Computed values

zirconium nitride (space group Fm-3m, No. 225), sheared along [100] on (001), cell otherwise free to relax; r2SCAN; true stress in shear at 35% strain: 30.0 GPa
gallium arsenide (space group F-43m, No. 216), sheared along [1-10] on (111), cell otherwise free to relax; r2SCAN; true stress in shear at 21% strain: 6.55 GPa; true stress in shear at 24.5% strain: 7.05 GPa; true stress in shear at 28% strain: 7.29 GPa; true stress in shear at 31.5% strain: 7.37 GPa; true stress in shear at 35% strain: 7.23 GPa; true stress in shear at 38.5% strain: 6.91 GPa